Calculated properties

| compound | symmetry | case | functional | remark | result |
|---|---|---|---|---|---|
| ditantalum nitride | P-31m, #162 | vacancy-mediated Cr diffusion, Ta-site species + V_Ta pair, chemical-potential range cut off by elemental precipitation or spontaneous vacancies, stability against other compounds not imposed | optB86b-vdW on r2SCAN geometries | the same calculation in r2SCAN missed its lab check; diffusion in real samples may be far faster | Ta-rich activation energy for diffusion via equilibrium vacancies 5.28 eV; N-rich activation energy for diffusion via equilibrium vacancies 3.74 eV |
| bare Cu(111) surface | - | N atom (in C6H14N; bonded to 2 C, and to 2 Cu of the surface) of the adsorbed product of the step SiH3(NiPr2) → SiH3* + NiPr2*, surface concentration Γ = 1.14 nm⁻² | r2SCAN ΔSCF on r2SCAN+rVV10 geometries | not checked against measurements; the product may have lower forms | vacuum-referenced N 1s BE shift (adsorbate-free substrate's work function added) from the gas-phase SiH$_{3}$(NiPr$_{2}$) value for N with bonds to 2 C and Si -1.50 eV; initial-state part of the N 1s shift (relative to N bonded to 2 C and Si in gaseous SiH3(NiPr2), after adding the adsorbate-free surface's work function) 1.55 eV; final-state (screening) part of the N 1s shift (relative to N bonded to 2 C and Si in gaseous SiH3(NiPr2), after adding the adsorbate-free surface's work function) -3.05 eV |
| SiH$_{2}$I on Ni/Si-terminated NiSi(111) with 7.8 preadsorbed Ni atoms/nm² | - | slab area 1.16 × 10⁻¹⁴ cm² per cell | rev-vdW-DF2 | this method missed its lab check on clean surfaces; a bond is so stretched that an adsorbate may be little more than its pieces | ΔE$_{form}$ with SiH$_{4}$, HI and H$_{2}$ gases as the energy reference -3.22 eV; shift in adsorption energy vs. the clean surface (positive if weaker) -1.39 eV |
| amorphous In-Zn oxide (In:Zn = 1:3) | - | In atom (bonded to 6 O; 3.65 Å from the defect) at interstitial H (charge -1; as H on metal; nearest metals Zn at 1.6 Å, Zn at 2.4 Å, Zn at 2.4 Å, Zn at 2.7 Å and Zn at 3.2 Å) | HSE06 on r2SCAN geometries | such values missed their lab check, which had only other elements; a learned potential made the glass; usually not the lowest form at this charge; includes a lasting rearrangement of the glass | C_Q (e²qQ/h) of ¹¹⁵In 196 MHz |
| O vacancy with 2 H atoms added near the interface between orthorhombic Hf$_{0.5}$Zr$_{0.5}$O$_{2}$(100) and amorphous SiO$_{2}$ | - | 3.0 Å from interface 1, on the orthorhombic Hf$_{0.5}$Zr$_{0.5}$O$_{2}$ side | TASK | one site in one model; shallow levels aren't counted; the passivant doesn't stay bonded at the defect; a nearby site is lower; a lower state of another sort isn't counted; its depth differs with its charge | stable charge state with the Fermi level at the VBM of orthorhombic Hf$_{0.5}$Zr$_{0.5}$O$_{2}$ 4 e; q$_{stable}$ at E$_{F}$ = E$_{CBM}$ of orthorhombic Hf$_{0.5}$Zr$_{0.5}$O$_{2}$ -2 e |
| zinc-blende GaP | F-43m | Cl on P's site, net spin 0 μB at charge +2 and 1 μB at charge +1 | r²SCAN | one charge is never the lowest (negative U); such energies were too low in their lab check | vertical optical emission energy, conduction band to defect, charge +2 before capture 0.50 eV; vertical optical transition energy for electron ionization at q = +1 0.60 eV; vertical emission energy for radiative hole capture at charge state +1 1.25 eV; E$_{opt}$ (vertical), hole photoionization to the valence band from charge +2 1.35 eV |
| (-111)-oriented monoclinic HfO$_{2}$ after surface hydroxylation (2.3 × 10¹⁴ terminal and 2.3 × 10¹⁴ bridging OH groups/cm²) | - | C atom (in C2H7N, which has no bond to the surface; bonded to 3 H and N; one of 2 alike) of reacted Zr(NMe2)4 (split into C6H18N3Zr (on Hf and O) and C2H7N (with H from the slab, with no bond to the surface)), surface concentration Γ = 0.76 nm⁻² | HSE06 ΔSCF on r2SCAN+rVV10 geometries | not checked against measurements; other products may be lower | C 1s core-level shift (CLS) vs. gas-phase Zr(NMe2)4 C bonded to 3 H and N, mean of 8 alike atoms -0.13 eV |
| Sn:ZrO$_{2}$ in the antipolar Pbca phase, 6.25 cation% Sn | - | lattice-matched to the polar phase's (001) plane under -2% biaxial strain, own minimum-energy orientation, cation disorder from a single Zr$_{30}$Sn$_{2}$O$_{64}$ SQS | r²SCAN | not checked against measurements | energy above the polar Pca2_1 film -29.7 meV per formula unit |
| first transition state in the aqueous oxidation of the Si-H bond of Si(SiH3)F2-H (a cluster model of silicon) by peracetic acid with HF | - | 3 further explicit waters, etchant at 1 mol/L, its parts already together, multistep oxidation; at this point: Si-O forms and 3 H transfers | ωB97M-V/SMD//B3LYP-D4 | - | Wiberg bond index (WBI) for the Si-H bond to the departing group 0.86; intrinsic atomic orbital (IAO) charge on the Si center 1.30 e; IAO atomic charge on the departing H atom -0.19 e; bond order (Wiberg) of the nascent Si–O bond 0.32 |
| bare CoSi2(111), ending in a Si-Co-Si trilayer | - | ordered monolayer of the thiol C4H10S (R-SH → RS* + ½ H2, R = butyl), packing density 3.28 molecules/nm², 2 per supercell | optB88-vdW on rev-vdW-DF2 geometries | this kind of calculation missed its lab check; such changes were mostly too negative; noisy by about 0.05 eV | work function shift ΔΦ on coating -1.48 eV |
| gallium nitride | - | Cd atom occupying a Ga lattice site (CdGa), charge 0, spin 1/2, about Cs symmetry, nucleus: N with 3 Ga at 1.90 to 1.92 Å and 1 Cd at 2.14 Å, 3.56 Å from the atom with the most spin, mean of 2 alike | HSE | - | isotropic hyperfine parameter A$_{iso}$ of ¹⁴N 1.71 MHz; ¹⁴N anisotropic hyperfine constant b (A∥ = a + 2b) 2.97 MHz; e²Qq/h (¹⁴N) -0.73 MHz; η 0.63; Voronoi spin population of the atom 0.054 electrons; s-orbital spin population in the atom's PAW sphere 0.002 electrons |
| wet-etch step in which aqueous F⁻ together with NH$_{4}$⁺ breaks the Si-Ge bond of Si(GeH$_{3}$)$_{3}$-GeH$_{3}$ (cluster model for SiGe) | - | explicit solvation by 3 extra waters, 1 molar etchant in preassociated form, associative channel | PBE0-D3(BJ)/SMD//B3LYP-D4 | this method missed its lab check | Gibbs free energy of the reactant complex relative to the separated reactants at 25 °C 24.7 kJ/mol; relative Gibbs energy of TS1 (Si-F formation, 25 °C, separated reactants taken as zero) 82.7 kJ/mol; G$_{rel}$ of the 1st intermediate (adduct, T = 25 °C, referenced to separated reactants) 69.6 kJ/mol; Gibbs free energy change ΔG on going from the separated reactants to the second TS (Si–Ge scission) at 25 °C 104.5 kJ/mol; ΔG(IM2) relative to isolated reactants (bond cleaved, new group on central atom, T = 25 °C) 96.2 kJ/mol; free energy of the third transition state (2 hydrogen transfers) relative to the isolated reactants at 25 °C 130.3 kJ/mol |
| NH$_{3}$-promoted Si–O hydrolysis in water of Si(CH$_{3}$)(OH)$_{2}$-OSi(OH)$_{3}$ (a cluster model of low-k organosilicate glass) | - | associative pathway, 3 additional explicit waters, etchant concentration 1 mol/L | ωB97M-V/C-PCM//B3LYP-D4 | this method missed its lab check | Gibbs free energy of the reactant complex relative to the separated reactants at 25 °C 13.3 kJ/mol; relative Gibbs energy of TS1 (Si-O formation, 25 °C, separated reactants taken as zero) 68.2 kJ/mol; free energy ΔG of the reaction intermediate referenced to infinitely separated reactants (adduct, 25 °C) 63.2 kJ/mol; Gibbs free energy change ΔG on going from the separated reactants to the second TS (Si–O scission) at 25 °C 79.2 kJ/mol; relative free energy of the product complex (PC) at 25 °C, with the sum of the isolated reactants set to zero 32.1 kJ/mol |
| amorphous indium-gallium oxide (1:2 In:Ga) | - | O atom (bonded to 1 In and 2 Ga at 1.81 to 2.10 Å), quenched structure 4, no defects | r2SCAN with semicore states | such values missed their lab check; a learned potential made the glass | ¹⁷O quadrupole coupling C_Q (eQV_zz/h) 5.85 MHz |
| MoSi2 | I4/mmm | free-standing 2 nm diameter [110] nanowire, 106 atoms per repeat, as Mo36Si70 | RPBE on rescaled r2SCAN geometries | functionals differ widely on its moments; its moments gain little, and may vanish with more k-points | largest local magnetic moment on any atom 0.15 μ_B; min. on-site moment μ$_{min}$ (negative if antiparallel to μ$_{max}$) -0.01 μ_B; sum of local magnetic moments per 106-atom cell 0.54 μ_B |
| interstitial hydrogen in amorphous indium gallium zinc oxide (In:Ga:Zn = 3:1:2) | - | sample #3, 168 atoms | HSE06 (relaxed in HSE06) + transition-state theory with r2SCAN prefactors | a learned potential made the glass; the activation energy is too high, to judge by measurements; corrected for the glass's own relaxation | activation energy of the defect's diffusivity at charge +1, 100 to 400 °C 1.25 eV; log D$_{0}$ (base 10, D$_{0}$ in cm²/s) from the Arrhenius relation D = D$_{0}$ exp(-E$_{a}$/kT), q = +1, 100 to 400 °C -1.3 |
| gallium arsenide | - | Sn atom occupying a Ga lattice site neighboring a N atom occupying an As lattice site (SnGa–NAs), charge -1, atom: N with 3 Ga at 1.93 to 1.94 Å, part of the defect | PBEsol ΔSCF on r2SCAN geometries | such values missed their lab check; one k-point can split like atoms by about 0.3 eV; less sure, as charge may have moved towards the hole | ΔE$_{B}$(N 1s) relative to N_As (q = 0) -1.51 eV |
| cubic boron arsenide | - | Ni atom occupying a B lattice site (NiB), most stable geometry for each charge state | DD-r2SCAN | not checked against measurements | minimum eigenvalue of the elastic dipole tensor P(q = -2), electron chemical potential at the VBM (positive for a defect that expands the host) 4.5 eV; intermediate principal component of the defect elastic dipole in charge state -2, Fermi energy at the valence-band maximum, positive for a defect that expands the host 11.7 eV; maximum eigenvalue of the elastic dipole tensor P$_{ij}$ for q = -2 and E$_{F}$ = E$_{VBM}$ (positive = expansive) 11.7 eV |
| aluminum nitride | - | Si atom occupying an Al lattice site neighboring an O atom occupying a N lattice site (SiAl–ON), charge -1, spin 1/2, about Cs symmetry, nucleus: N with 3 Al at 1.88 to 1.91 Å and 1 Si at 1.96 Å, 1.96 Å from the atom with the most spin, mean of 2 alike | HSE | - | smallest-magnitude principal value of the ¹⁴N hyperfine tensor 33.0 MHz; principal component of A(¹⁴N) with the second-largest magnitude 33.2 MHz; largest-magnitude principal value of the ¹⁴N hyperfine tensor 39.1 MHz; part of the ¹⁴N hyperfine constant a$_{iso}$ due to core-electron spin polarization -1.20 MHz |
| gaseous SiCl3(OSiH3) | - | name: trichloro(siloxy)silane | binary-encounter-Bethe (BEB) theory on G0W0 levels//ωB97X-D3(BJ) | this method missed its lab check | maximum of the total ionization cross section σ$_{ion}$(E) for electron collisions 17.8 Å² |
| CH3OH adsorbed on Rh(211) precovered with 5.6 Cl per nm² | - | 1.07 nm² cell | rev-vdW-DF2 | - | net charge of the adsorbed species by Bader analysis 0.08 e; ΔWF on adsorption -0.40 eV; top harmonic vibrational frequency of the adsorbed species 3502 cm-1 |
| Si$_{2}$Cl$_{6}$_ad on the CoSi(100) facet terminated by both Co and Si and already bearing Cl adatoms at an areal density of 6.8 nm⁻² | - | slab area 1.17 × 10⁻¹⁴ cm² per cell | RPBE//rev-vdW-DF2 | the same calculation in rev-vdW-DF2 missed its lab check on clean surfaces | adsorption energy (negative values indicate binding) 0.37 eV |
| HCHO adsorbed on Ru(0001) precovered with 3.1 Me-amd per nm² | - | 1.59 nm² cell, Me-amd: N,N'-dimethylacetamidinate | rev-vdW-DF2 | this method missed its lab check on clean surfaces; the clean surface's cell may differ in width | shift in adsorption energy vs. the clean surface (positive if weaker) 0.21 eV |
| subsurface interstitial P under the stepped Ir(211) surface | - | 1.4 P atoms/nm², most stable site up to 2.15 Å deep | rev-vdW-DF2 | a host atom moved far off its site; metastable, as a structure with a displaced host atom lies lower | maximum atomic displacement d$_{max}$ in the host 1.38 angstrom; host deformation energy 3.84 eV |
| gas-phase reaction MoCl$_{4}$F + HF → MoCl$_{3}$F$_{2}$ + HCl | - | - | transition-state theory with Eckart tunneling on CCSD(T)//ωB97X-D3(BJ) | the same calculation in ωB97M-V missed its lab check on rates; its basis overbinds saddles with such heavy atoms, so the barrier is probably too low | log₁₀ of the rate coefficient in cm³ molecule⁻¹ s⁻¹ at 100 °C in the high-pressure limit -16.0; log₁₀ of the rate coefficient in cm³ molecule⁻¹ s⁻¹ at 200 °C in the high-pressure limit -15.4; log₁₀ of the rate coefficient in cm³ molecule⁻¹ s⁻¹ at 300 °C in the high-pressure limit -15.0; log₁₀ of the rate coefficient in cm³ molecule⁻¹ s⁻¹ at 400 °C in the high-pressure limit -14.6 |
| polar Pca2₁ HfO$_{2}$ with cation-site Sc and anion-site H fractions of 6.25% and 3.12% respectively | - | fully relaxed, one Hf$_{30}$Sc$_{2}$O$_{62}$H$_{2}$ special quasirandom structure (SQS), single-domain, x_1 along the long axis and x_3 along P, with P referenced to fluorite | GGA-PBEsol | not checked against measurements | d33 piezoelectric coefficient -1.7 pm/V; d31 piezoelectric coefficient -2.5 pm/V; d32 piezoelectric coefficient -2.0 pm/V; d15 piezoelectric coefficient -2.5 pm/V; d24 piezoelectric coefficient 6.9 pm/V; d$_{33}$,f of a substrate-clamped film along the c axis -3.15 pm/V |
| vanadium nitride | Fm-3m, #225 | shear plane (111), shear direction [11-2], remaining stresses zero | GGA-PBEsol | in r2SCAN the structure is unstable, or nearly so, even before it's strained | true shear stress τ at γ = 1.4% 2.81 GPa; true shear stress τ at γ = 3.5% 6.90 GPa; true shear stress τ at γ = 7% 13.1 GPa; true shear stress τ at γ = 10.5% 17.2 GPa; true shear stress τ at γ = 14% 20.5 GPa; true shear stress τ at γ = 17.5% 24.9 GPa |
| amorphous gallium-zinc oxide (2:1 Ga:Zn) | - | O atom (bonded to 3 Ga; 2.80 Å from the defect) at an O vacancy (charge 0; the missing O was bonded to 2 Ga and 1 Zn; nearest metals Ga at 1.4 Å, Ga at 1.5 Å, Zn at 2.1 Å, Zn at 3.1 Å and Ga at 3.1 Å) | HSE06 on r2SCAN geometries | such values missed their lab check; a learned potential made the glass | ¹⁷O quadrupole coupling C_Q (eQV_zz/h) 5.81 MHz |
| a-La$_{2}$O$_{3}$ | - | reaction La-O + H2 → La-H + H-O of one molecule with one La-O bond, one scissile bond of 2.39 Å chosen for a low-energy transition state and product, 6 O around the attacked La, 3 La around the leaving O at 105° and 106° to the scissile bond | r2SCAN+rVV10 | not checked against measurements; a learned potential made the glass; the search is unsure in glasses with a metal | reactant complex energy with respect to the isolated molecule and the empty glass 0.09 eV |
| MoC | P-6m2 | dissolved Zn, rich limits set by the pure elements or spontaneous vacancies, ignoring other compounds | r²SCAN | not checked against measurements | equilibrium E$_{a}$ for interstitial diffusion from the ground-state site, Mo-rich 4.55 eV; equilibrium E$_{a}$ for interstitial diffusion from the ground-state site, C-rich 4.98 eV |
| amorphous In-Ga-Zn oxide (In:Ga:Zn = 1:3:6) | - | O atom (bonded to 1 In, 1 Ga and 1 Zn; 2.93 Å from the defect) at an O vacancy holding one H (charge +1; as H on metal; the missing O was bonded to 2 Ga and 1 Zn; nearest metals Ga at 1.8 Å, Ga at 1.8 Å, Zn at 2.6 Å, Zn at 3.2 Å and Ga at 3.4 Å) | HSE06 on r2SCAN geometries | such values missed their lab check; a learned potential made the glass | ¹⁷O quadrupole coupling C_Q (eQV_zz/h) 4.93 MHz |
| bare C54-TiSi2(001) | - | surface Si atom (bonded to Si and 4 Ti, and to Ti of the adsorbate; level with the adsorbate-free surface's top heavy atom; one of 2 alike) beside intact adsorbed Ti(NMe2)4, coverage 0.64 per nm² | r2SCAN ΔSCF on r2SCAN+rVV10 geometries | its lab check passed, but had no case like this; the thin slab distorts; the surface is metastable, as it has a lower form; partly dissociated, with a bond stretched by over 18% | E$_{B}$(Si 2p3/2) (E$_{F}$ = 0, calibrated to one experimental line) 98.97 eV; binding energy offset of the silicon 2p3/2 photoemission peak from the substrate's own peak 0.00 eV; initial-state term of ΔE$_{B}$(Si 2p3/2) relative to the substrate line 0.11 eV; screening component of the substrate-referenced silicon 2p3/2 binding-energy shift -0.11 eV |